Calculated properties

- peracetic acid oxidation of the Si-H bond of SiH2F-H in water, reactants plus 3 explicit H2O, etchant conc. 1 M, multistep oxidative route: r2SCAN-D4/SMD//B3LYP-D4 (remark: this method missed its lab check; the change with temperature is unreliable) log10 k (Eyring, per bond, k in s⁻¹, 80 °C, 1 M etchant) 5.6
- the aqueous cleavage of the Si-O bond of Si(OCH2CH3)3-OCH2CH3 by water, 3 further explicit waters, in pure water, associative path: ωB97M-V/C-PCM//B3LYP-D4 (remark: this method missed its lab check; the change with temperature is unreliable) log10 of the pseudo-first-order Eyring rate constant per bond in s⁻¹ at 80 °C in pure water -5.7, log10 of the pseudo-first-order Eyring rate constant per bond in s⁻¹ at 160 °C in pure water -4.2
- the aqueous oxidation of the Si-Ge bond of SiHF2-GeH3 (a cluster model of SiGe) by HO2⁻, 3 further explicit waters, etchant at 1 mol/L, multistep oxidation: r2SCAN-D4/SMD//B3LYP-D4 (remark: this method missed its lab check; the change with temperature is unreliable; ωB97M-V's barriers for Ge and SiGe are far above those from measured etch rates) log10 k (Eyring, per bond, k in s⁻¹, 80 °C, 1 M etchant) 8.2
- wet-etch step in which aqueous HF and H3O⁺ together break the Ge-O bond of the SiGe oxide model Ge(OH)3-OSiH3, 3 additional explicit water molecules, 1 M preassociated etchant, associative pathway: LC-ωPBE-D3(BJ)/SMD//B3LYP-D4 (remark: this method missed its lab check; the change with temperature is unreliable) log10 of the Eyring rate constant per bond (s⁻¹) at 80 °C and 1 M preassociated etchant 4.3
- aqueous cleavage of the Si-O bond of Si(CH3)3-OSi(OH)3 (a cluster model of a silylated oxide or low-k film) by HF with H3PO4, 3 additional explicit water molecules, 1 M preassociated etchant, direct pathway without adduct formation: PBE0-D3(BJ)/SMD//B3LYP-D4 (remark: this method missed its lab check; the change with temperature is unreliable) log10 of the Eyring rate constant per bond (s⁻¹) at 80 °C and 1 M preassociated etchant -2.8, log10 of the Eyring rate constant per bond (s⁻¹) at 160 °C and 1 M preassociated etchant -1.8
- oxidation of the Si-Sn bond in the SiGeSn cluster model SiH2(OH)-SnH3 by aqueous peracetic acid, reactants plus 3 explicit H2O, etchant conc. 1 M, multistep oxidative route: LC-ωPBE-D3(BJ)/SMD//B3LYP-D4 (remark: this method missed its lab check; the change with temperature is unreliable) log10 k (Eyring, per bond, k in s⁻¹, 80 °C, 1 M etchant) -0.3
- the aqueous cleavage of the Ta-N bond of TaO(OH)2-NHTaO(OH)2 (a cluster model of the oxidised surface of a nitride of Ta) by F⁻, 3 further explicit waters, etchant at 1 mol/L, a path on which the metal first binds the new group: PBE0-D3(BJ)/SMD//B3LYP-D4 (remark: this method missed its lab check; the change with temperature is unreliable; the metal has fewer neighbors than in many solids, so may react far more easily than its film; the metal may hold too few waters; ωB97M-V's barriers on metals are below measured ones; forms with a further bridge, which can be much lower, were left out) log10 k (Eyring, per bond, k in s⁻¹, 80 °C, 1 M etchant) 6.6
- the aqueous cleavage of the Si-N bond of Si(OH)3-NH2 (a cluster model of silicon nitride) by F⁻ with NH4⁺, 3 further explicit waters, etchant at 1 mol/L, its parts already together, associative path: DLPNO-CCSD(T)/CBS//B3LYP-D4 plus ωB97M-V/SMD solvation (remark: this method missed its lab check; the change with temperature is unreliable; ωB97M-V's Si-N barriers are far below those from measured etch rates) log10 of the Eyring rate constant per bond (s⁻¹) at 80 °C and 1 M preassociated etchant 4.4
- Ge-Ge bond oxidation by aqueous H2O2 in wet etching of germanium (modeled as a GeH2F-GeH3 cluster), reactants plus 3 explicit H2O, etchant conc. 1 M, multistep oxidative route: r2SCAN-D4/SMD//B3LYP-D4 (remark: this method missed its lab check; the change with temperature is unreliable; ωB97M-V's barriers for Ge and SiGe are far above those from measured etch rates) log10 k (Eyring, per bond, k in s⁻¹, 80 °C, 1 M etchant) -0.7
- the aqueous cleavage of the Si-N bond of Si(NH2)F2-NHSiH3 (a cluster model of silicon nitride) by acid hydrolysis with H3O⁺, 3 further explicit waters, etchant at 1 mol/L, associative path: ωB97M-V/C-PCM//B3LYP-D4 (remark: this method missed its lab check; the change with temperature is unreliable; probably overstates the barrier, as another protonated group would leave first; ωB97M-V's Si-N barriers are far below those from measured etch rates) log10 k (Eyring, per bond, k in s⁻¹, 80 °C, 1 M etchant) 6.1, log10 k (Eyring, per bond, k in s⁻¹, 160 °C, 1 M etchant) 6.0
- Si–N bond-breaking reaction between HCl and Si(NHSiH3)2(OH)-NHSiH3 (silicon nitride in the cluster approximation) under aqueous conditions, 3 additional explicit water molecules, 1 M preassociated etchant, associative pathway: PBE0-D3(BJ)/SMD//B3LYP-D4 (remark: this method missed its lab check; the change with temperature is unreliable; ωB97M-V's Si-N barriers are far below those from measured etch rates) log10 of the Eyring rate constant per bond (s⁻¹) at 80 °C and 1 M preassociated etchant 3.7
- Si-Si bond oxidation by H2O2 in water (silicon cluster model SiHF2-SiH3), reactants plus 3 explicit H2O, etchant conc. 1 M, multistep oxidative route: DLPNO-CCSD(T)/CBS//B3LYP-D4 plus ωB97M-V/SMD solvation (remark: this method missed its lab check; the change with temperature is unreliable) log10 k (Eyring, per bond, k in s⁻¹, 80 °C, 1 M etchant) 1.7
- aqueous wet-etch step in which water, with help from NH3, breaks the Si-O bond of the low-k OSG model Si(CH3)3-OSiH3, with 3 extra water molecules treated explicitly, 1 mol L⁻¹ etchant, direct pathway involving no adduct: r2SCAN-D4/SMD//B3LYP-D4 (remark: this method missed its lab check; the change with temperature is unreliable) log10 k (Eyring, per bond, k in s⁻¹, 80 °C, 1 M etchant) -1.7
- Si-Si bond hydrolysis (Si cluster model: SiH(SiH3)2-SiH3, assisting base: ethylenediamine, solvent: water), 1 M etchant, 3 more waters treated explicitly, associative channel: r2SCAN-D4/SMD//B3LYP-D4 (remark: this method missed its lab check; the change with temperature is unreliable) log10 k (Eyring, per bond, k in s⁻¹, 80 °C, 1 M etchant) 1.0
- aqueous-phase scission of the Si-C linkage by HF2⁻ in the SiF3-CH3 cluster representing an organosilicate low-κ dielectric, 1 M etchant, 4 more waters treated explicitly, associative channel: ωB97M-V/C-PCM//B3LYP-D4 (remark: this method missed its lab check; the change with temperature is unreliable) log10 k (Eyring, per bond, k in s⁻¹, 80 °C, 1 M etchant) -5.5
- aqueous cleavage of the Si-O bond of Si(OSiH3)2(SiH3)-OSiH3 (a cluster model of silicon's native oxide) by water, in neat water with 3 additional explicit waters, associative route: ωB97M-V/C-PCM//B3LYP-D4 (remark: this method missed its lab check; the change with temperature is unreliable) log10 of the pseudo-first-order Eyring rate constant per bond in s⁻¹ at 80 °C in pure water -4.8, log10 of the pseudo-first-order Eyring rate constant per bond in s⁻¹ at 160 °C in pure water -3.5
- oxidation of the Ge–H bond in the Ge cluster model GeH(GeH3)2-H by H2O2 in aqueous solution, extra explicit H2O: 2, etchant: 1 mol/L, mechanism: one-step oxidation: LC-ωPBE-D3(BJ)/SMD//B3LYP-D4 (remark: this method missed its lab check; the change with temperature is unreliable; B3LYP-D4 and ωB97M-V disagree, so the saddle may be misplaced; ωB97M-V's barriers for Ge and SiGe are far above those from measured etch rates) log10 k (Eyring, per bond, k in s⁻¹, 80 °C, 1 M etchant) -15.3
- aqueous cleavage of the Ti-N bond of Ti(NH2)3-NHTi(NH2)3 (a cluster model of a nitrogen-rich nitride of Ti) by OH⁻, hydrolysis in 1 M etchant with 3 extra explicit solvent waters: LC-ωPBE-D3(BJ)/SMD//B3LYP-D4 (remark: this method missed its lab check; the change with temperature is unreliable; the metal has fewer neighbors than in many solids, so may react far more easily than its film; the metal may hold too few waters; ωB97M-V's barriers on metals are below measured ones; forms with a further bridge, which can be much lower, were left out) log10 k (Eyring, per bond, k in s⁻¹, 80 °C, 1 M etchant) 8.5
- the aqueous cleavage of the Si-N bond of Si(CH3)(NH2)2-NHSiH3 (a cluster model of SiCN) by H3PO4, 3 further explicit waters, etchant at 1 mol/L, associative path: LC-ωPBE-D3(BJ)/SMD//B3LYP-D4 (remark: this method missed its lab check; the change with temperature is unreliable; probably overstates the barrier, as another protonated group would leave first; ωB97M-V's Si-N barriers are far below those from measured etch rates) log10 k (Eyring, per bond, k in s⁻¹, 80 °C, 1 M etchant) 4.6, log10 k (Eyring, per bond, k in s⁻¹, 160 °C, 1 M etchant) 6.0
- wet-etch step in which aqueous HF cleaves the Ge-H bond of SiGe (modeled as the cluster GeH2(SiH3)-H), with 3 extra water molecules treated explicitly, 1 mol L⁻¹ etchant, direct pathway involving no adduct: PBE0-D3(BJ)/SMD//B3LYP-D4 (remark: this method missed its lab check; the change with temperature is unreliable; ωB97M-V's barriers for Ge and SiGe are far above those from measured etch rates) log10 k (Eyring, per bond, k in s⁻¹, 80 °C, 1 M etchant) -9.4
- Ge-Si bond oxidation in an aqueous medium with HO2⁻ as the oxidant (SiGe represented by a Ge(SiH3)(OH)2-SiH3 cluster), 1 further explicit water, etchant at 1 mol/L, multistep oxidation: LC-ωPBE-D3(BJ)/SMD//B3LYP-D4 (remark: this method missed its lab check; the change with temperature is unreliable; with so few waters the separated reactants lie too high, so the etchant seems too reactive; ωB97M-V's barriers for Ge and SiGe are far above those from measured etch rates) log10 k (Eyring, per bond, k in s⁻¹, 80 °C, 1 M etchant) 4.7
- the aqueous cleavage of the Si-O bond of Si(OH)3-OSiH3 (a cluster model of SiO2) by F⁻, 2 further explicit waters, etchant at 1 mol/L, associative path: r2SCAN-D4/SMD//B3LYP-D4 (remark: this method missed its lab check; the change with temperature is unreliable) log10 k (Eyring, per bond, k in s⁻¹, 80 °C, 1 M etchant) 6.0
- HF2⁻-mediated Si–O bond scission in the SiO2 model cluster Si(OSiH3)2(OCH3)-OSiH3 in water, 1 M etchant, 3 more waters treated explicitly, associative channel: r2SCAN-D4/SMD//B3LYP-D4 (remark: this method missed its lab check; the change with temperature is unreliable) log10 k (Eyring, per bond, k in s⁻¹, 80 °C, 1 M etchant) 2.9
- the aqueous cleavage of the Ge-Si bond of Ge(GeH3)(SiH3)(OH)-SiH3 (a cluster model of SiGe) by HF2⁻, 3 further explicit waters, etchant at 1 mol/L, direct path with no adduct: ωB97M-V/C-PCM//B3LYP-D4 (remark: this method missed its lab check; the change with temperature is unreliable; rough, as its top isn't a saddle; ωB97M-V's barriers for Ge and SiGe are far above those from measured etch rates) log10 k (Eyring, per bond, k in s⁻¹, 80 °C, 1 M etchant) -10.7
- aqueous Si-O scission with HF as the etching species (Si(OH)2F-OSi(OH)3 cluster for SiO2), 1 M etchant, 3 more waters treated explicitly, associative channel: DLPNO-CCSD(T)/CBS//B3LYP-D4 plus ωB97M-V/SMD solvation (remark: this method missed its lab check; the change with temperature is unreliable) log10 k (Eyring, per bond, k in s⁻¹, 80 °C, 1 M etchant) 4.0
- Si-O bond breaking by acid hydrolysis (H3O⁺, aqueous) in the Si(OH)3-OSiH3 cluster model of SiO2, no further explicit waters, etchant at 1 mol/L, associative path: DLPNO-CCSD(T)/CBS//B3LYP-D4 plus ωB97M-V/SMD solvation (remark: this method missed its lab check; the change with temperature is unreliable; with so few waters the separated reactants lie too high, so the etchant seems too reactive) log10 k (Eyring, per bond, k in s⁻¹, 80 °C, 1 M etchant) 0.1, log10 k (Eyring, per bond, k in s⁻¹, 160 °C, 1 M etchant) 1.5
- the aqueous cleavage of the Si-O bond of Si(OSiH3)F2-OSiH3 (a cluster model of SiO2) by HF with H3PO4, 3 further explicit waters, etchant at 1 mol/L, its parts already together, associative path: r2SCAN-D4/SMD//B3LYP-D4 (remark: this method missed its lab check; the change with temperature is unreliable) log10 of the Eyring rate constant per bond (s⁻¹) at 80 °C and 1 M preassociated etchant 4.1, log10 of the Eyring rate constant per bond (s⁻¹) at 160 °C and 1 M preassociated etchant 3.7
- aqueous-phase reaction of F⁻ with Si(OH)3-SiH3 (Si cluster model) that breaks the Si-Si bond, 1 M etchant, 6 more waters treated explicitly, associative channel: PBE0-D3(BJ)/SMD//B3LYP-D4 (remark: this method missed its lab check; the change with temperature is unreliable) log10 k (Eyring, per bond, k in s⁻¹, 80 °C, 1 M etchant) 4.8
- the aqueous cleavage of the Si-Si bond of Si(SiH3)2(OH)-SiH3 (a cluster model of silicon) by F⁻, 1 further explicit water, etchant at 1 mol/L, associative path: LC-ωPBE-D3(BJ)/SMD//B3LYP-D4 (remark: this method missed its lab check; the change with temperature is unreliable; B3LYP-D4 and ωB97M-V disagree, so the saddle may be misplaced; with so few waters the separated reactants lie too high, so the etchant seems too reactive) log10 k (Eyring, per bond, k in s⁻¹, 80 °C, 1 M etchant) 5.0
- aqueous Ti-O scission with HCl as the etching species (Ti(OH)2F-OTi(OH)3 cluster for TiO2), with 3 extra waters treated explicitly, 1 mol L⁻¹ preassembled etchant, metal first coordinates the incoming group: LC-ωPBE-D3(BJ)/SMD//B3LYP-D4 (remark: this method missed its lab check; the change with temperature is unreliable; the metal has fewer neighbors than in many solids, so may react far more easily than its film; the metal may hold too few waters; ωB97M-V's barriers on metals are below measured ones; forms with a further bridge, which can be much lower, were left out) log10 of the Eyring rate constant per bond (s⁻¹) at 80 °C and 1 M preassociated etchant 8.5
- the aqueous cleavage of the Si-O bond of Si(OH)3-OSiH3 (a cluster model of SiO2) by water, 3 further explicit waters, in pure water, associative path: PBE0-D3(BJ)/SMD//B3LYP-D4 (remark: this method missed its lab check; the change with temperature is unreliable) log10 of the pseudo-first-order Eyring rate constant per bond in s⁻¹ at 80 °C in pure water -0.6, log10 of the pseudo-first-order Eyring rate constant per bond in s⁻¹ at 160 °C in pure water 0.1
- B-O bond breaking by acid hydrolysis (H3O⁺, aqueous) in the B(OH)2-OB(OH)2 cluster model of B2O3, 1 M etchant, 3 more waters treated explicitly, associative channel: r2SCAN-D4/SMD//B3LYP-D4 (remark: this method missed its lab check; the change with temperature is unreliable; probably too high, as the hydronium must stay beside the bond) log10 k (Eyring, per bond, k in s⁻¹, 80 °C, 1 M etchant) 2.5, log10 k (Eyring, per bond, k in s⁻¹, 160 °C, 1 M etchant) 2.6